Calculated properties

With DFT-r2SCAN, we obtain for Sr2IrAuIn4 (Amm2, orthorhombic) a dNN(Ir–In) of 2.76 Å, a dNN(Au–In) of 2.85 Å, a dNN(Sr–Ir) of 3.10 Å and a dNN(Sr–Au) of 3.16 Å.
Calculations on C11H10Cl2N4OZn (Fdd2, orthorhombic) with r²SCAN+rVV10 yield a dNN(N–H) of 1.02 Å, a dNN(C–H) of 1.08 Å, a dNN(C–O) of 1.22 Å, a dNN(C–N) of 1.34 Å, a nearest-neighbour spacing d(C–C) of 1.38 Å and a dNN(Zn–N) of 2.03 Å.
With r²SCAN+rVV10, we obtain for Bi2MgS4 (Fd-3m) a dNN(Mg–S) of 2.48 Å and a dNN(Bi–S) of 2.81 Å.
With r²SCAN+rVV10, we obtain for C14H12Br2N8O4Pd (P-1, triclinic) a dNN(N–H) of 1.03 Å, a dNN(C–H) of 1.08 Å, a dNN(C–O) of 1.22 Å, a dNN(C–N) of 1.32 Å, a dNN(Pd–N) of 2.00 Å and a dNN(Pd–Br) of 2.46 Å.
Calculations on BaBiPuO6 (P-31c, trigonal) with DFT-r2SCAN yield a dNN(Pu–O) of 2.01 Å, a dNN(Bi–O) of 2.34 Å and a dNN(Ba–O) of 2.72 Å.
With r²SCAN+rVV10, we obtain for La8Bi5Sb (I-4, tetragonal) a dNN(La–Sb) of 3.23 Å and a dNN(La–Bi) of 3.27 Å.
Calculations on C6H16GeI2P2 (P-1) with r²SCAN+rVV10 yield a dNN(C–H) of 1.09 Å, a dNN(C–P) of 1.80 Å, a dNN(Ge–P) of 2.47 Å, a dNN(Ge–I) of 2.88 Å and a dNN(H–I) of 2.94 Å.
Calculations on Ti3Ni7 (C2/m, monoclinic) with DFT-r2SCAN yield a dNN(Ti–Ni) of 2.47 Å and a nearest-neighbour spacing d(Ni–Ni) of 2.52 Å.
Calculations on HgC3NH4Br2 (P-1) with r²SCAN+rVV10 yield a dNN(H–C) of 1.09 Å, a dNN(N–C) of 1.33 Å and a dNN(Hg–Br) of 2.51 Å.
Calculations on C9H10Br3NO (P-1, triclinic) with r²SCAN+rVV10 yield a dNN(H–O) of 1.00 Å, a dNN(C–H) of 1.08 Å, a nearest-neighbour spacing d(C–C) of 1.33 Å, a dNN(C–O) of 1.38 Å, a dNN(C–N) of 1.49 Å and a dNN(C–Br) of 1.88 Å.
With r²SCAN+rVV10, we obtain for K3H2Br (P-3m1, trigonal) a dNN(K–H) of 2.89 Å and a dNN(K–Br) of 3.20 Å.
Calculations on CaRu4P12 skutterudite with DFT-r2SCAN yield a nearest-neighbour spacing d(P–P) of 2.27 Å, a dNN(Ru–P) of 2.36 Å and a dNN(Ca–P) of 3.11 Å.
With DFT-r2SCAN, we obtain for Ni3Au5 (Cmmm, orthorhombic) a dNN(Ni–Au) of 2.61 Å and a nearest-neighbour spacing d(Au–Au) of 2.75 Å.
Calculations on MnAu3 (Pmmn, orthorhombic) with DFT-r2SCAN yield a nearest-neighbour spacing d(Au–Au) of 2.83 Å and a dNN(Mn–Au) of 2.85 Å.
With DFT-r2SCAN, we obtain for WNi4Pt5 (P4/mmm, tetragonal) a dNN(Ni–Pt) of 2.60 Å and a nearest-neighbour spacing d(W–W) of 2.73 Å.
Calculations on Fe4Co8Ga3Si (R-3m, rhombohedral) with DFT-r2SCAN yield a dNN(Co–Si) of 2.37 Å, a dNN(Fe–Co) of 2.40 Å and a dNN(Co–Ga) of 2.45 Å.
With DFT-r2SCAN, we obtain for NaY2AgS4 (Imma, orthorhombic) a dNN(Y–S) of 2.74 Å, a dNN(Ag–S) of 2.85 Å and a dNN(Na–S) of 2.87 Å.
With DFT-r2SCAN, we obtain for Y3FeSi3 (C2/m, monoclinic) a dNN(Fe–Si) of 2.39 Å, a nearest-neighbour spacing d(Si–Si) of 2.51 Å and a dNN(Y–Si) of 2.91 Å.
With DFT-r2SCAN, we obtain for SrAgZn2Sn (Imm2) a dNN(Ag–Zn) of 2.61 Å, a nearest-neighbour spacing d(Zn–Zn) of 2.62 Å, a dNN(Zn–Sn) of 2.67 Å and a dNN(Sr–Zn) of 3.46 Å.
With r²SCAN+rVV10, we obtain for Tl2SnTe3 (Pnma, orthorhombic) a dNN(Sn–Te) of 2.75 Å and a dNN(Tl–Te) of 3.34 Å.
Calculations on Rb2NiMnSe4 (Fddd, orthorhombic) with r²SCAN+rVV10 yield a dNN(Ni–Se) of 2.33 Å, a dNN(Mn–Se) of 2.34 Å and a dNN(Rb–Se) of 3.51 Å.
Calculations on LaPtAuGa2 (P4/nmm, tetragonal) with DFT-r2SCAN yield a dNN(Pt–Ga) of 2.47 Å, a dNN(Au–Ga) of 2.63 Å and a dNN(La–Ga) of 3.34 Å.
Calculations on CdZnAsCl (R3m, rhombohedral) with r²SCAN+rVV10 yield a dNN(Zn–As) of 2.39 Å, a dNN(Cd–As) of 2.52 Å and a dNN(Cd–Cl) of 2.70 Å.
Calculations on FrLa(CO3)2 (C2/c, monoclinic) with DFT-r2SCAN yield a dNN(C–O) of 1.27 Å, a dNN(La–O) of 2.47 Å and a dNN(Fr–O) of 3.08 Å.